Q: What does r²SCAN give for AlNiFe₂C (P4/mmm)?
A: The D(E) averaged from about 0.2 eV below to about 0.2 eV above EF is 0.552 states/eV per atom, the DOS spin polarization near EF is -38.79 % and the maximum local spin moment is 2.070 μ_B.

Task: estimate the MS-B86bl result for Ni₂B₃ (P6₃/mmc).
Answer: D(E) averaged from about 0.2 eV below to about 0.2 eV above EF 0.397 states/eV per atom